Calculated properties

Q: What does HSE06 ΔSCF on r²SCAN+rVV10 geometries give for a Cl atom (bonded to Si of the surface) of reacted HfCl4 (split into Cl3Hf (on O) and Cl (on Si)) on amorphous SiO₂ with a surface Si-CH₃ density of 4.1 nm⁻² (0.69 nm⁻² coverage) (remark: not checked against measurements; one small patch, and a learned potential made the glass; other products may be lower)?
A: The Cl 2p3/2 core-level shift (CLS) from the line of Cl bound to Hf in gas-phase HfCl₄ is -1.46 eV.

Task: estimate the r²SCAN ΔSCF on r²SCAN+rVV10 geometries result for a Cl atom (bonded to Si, and to Al of the surface) of intact adsorbed SiMe3Cl on a-Al₂O₃ (7.2 F/nm²) (0.90 nm⁻² coverage) (remark: not checked against measurements; one small patch, and a learned potential made the glass; the surface is metastable, as it has a lower form).
Answer: shift in chlorine 2p3/2 binding energy from that of chlorine bonded to silicon in trimethylchlorosilane (TMCS) vapor 1.18 eV, initial-state part of the Cl 2p3/2 shift (relative to Cl bonded to Si in gaseous SiMe3Cl) 2.18 eV and final-state (screening) part of the Cl 2p3/2 shift (relative to Cl bonded to Si in gaseous SiMe3Cl) -1.00 eV

Task: estimate the RPBE ΔSCF on r²SCAN+rVV10 geometries result for a Cl atom (bonded to Si, and to Ru of the surface; Cl-Si 2.39 Å, Cl-surface Ru 2.41 Å; one of 2 alike) of intact adsorbed Si2Cl6 on Ru(0001), with a quarter layer of O in hcp hollows (2×2) (coverage 0.99 per nm²) (remark: not checked against measurements; at best metastable, as a reacted form is lower).
Answer: Cl 2p3/2 core-level shift (CLS) from Cl bound to Si in gas-phase Si₂Cl₆ after conversion to the vacuum scale by adding the adsorbate-free surface's work function -2.99 eV

Q: What does r²SCAN ΔSCF on r²SCAN+rVV10 geometries give for a Cl atom (bonded to Si, and to Hf of the surface; Cl-Si 2.14 Å, Cl-surface Hf 2.99 Å) of intact adsorbed Si(nPr)Cl3 on hydroxylated monoclinic HfO2(-111), with 2.3 terminal OH and 2.3 bridging OH per nm² (coverage 0.76 per nm²) (remark: not checked against measurements; at best metastable, as a reacted form is lower)?
A: The core-level Cl 2p3/2 binding-energy shift (relative to Cl bonded to Si in gaseous Si(nPr)Cl3) is -1.24 eV, the initial-state part of the Cl 2p3/2 shift (relative to Cl bonded to Si in gaseous Si(nPr)Cl3) is 0.13 eV and the final-state (screening) part of the Cl 2p3/2 shift (relative to Cl bonded to Si in gaseous Si(nPr)Cl3) is -1.37 eV.